Simulation summary

formula & system & functional & remark & lowest-formation-energy charge state across the whole amorphous In$_2$O$_3$ band gap [e] \\
\hline
oxygen vacancy (V_O) close to the interface between amorphous HfO$_2$ and amorphous In$_2$O$_3$ & 2.6 Å from interface 2 in a-In$_2$O$_3$, coordinated by 4 In & DFT-HSE06 & one site in one model; shallow levels aren't counted; a lower structure may be missing & 2 \\